First-principles data

Within r2SCAN, a periodically ordered alloy containing 1 C_N per 8 N lattice sites in titanium mononitride (Fm-3m, cubic) (neutral Ti8N7C cell of symmetry Fm-3m, in tension along [100], other stresses relaxed) is found to have a d(Ti–N) of the most stretched bond at tensile strain ε = 0% of 2.143 angstrom, a d(Ti–N) of the most stretched bond at tensile strain ε = 1% of 2.172 angstrom, a d(Ti–N) of the most stretched bond at tensile strain ε = 2.5% of 2.217 angstrom, a d(Ti–N) of the most stretched bond at tensile strain ε = 5% of 2.303 angstrom, a d(Ti–N) of the most stretched bond at tensile strain ε = 7.5% of 2.397 angstrom and a d(Ti–N) of the most stretched bond at tensile strain ε = 10% of 2.501 angstrom.